Computed values

1. Si(110), with one H on each top Si atom, etch step (*Si)(*SiH)2Si(OH) + H2O(g) + H2O(g) → (*SiH)2Si(OH)2 + *SiH + H2O(g) (H2O breaking the Si-Si back bond, with a second H2O as the proton's relay), 1.25 nm² cell: HSE06-D3(BJ)//r2SCAN+rVV10 with a CCSD(T) cluster correction (remark: r2SCAN+rVV10 missed its lab check on barriers; a higher saddle may lie on the way) E_a (from the adsorbed state) 1.88 eV, barrier height relative to the separated reactants 1.18 eV, reverse barrier height measured from the adsorbed product state 2.04 eV
2. amorphous SiO2 with 4.1 OH per nm², reaction O-H* + MoOF4 → O-MoF4(OH)*, 1.45 nm² cell: rev-vdW-DF2//r2SCAN+rVV10 (remark: r2SCAN+rVV10 missed its lab check on barriers; one patch of a glass that a learned potential made; the slab has a lower form) activation barrier relative to the adsorbed state 0.66 eV, TS energy relative to separated reactants -0.19 eV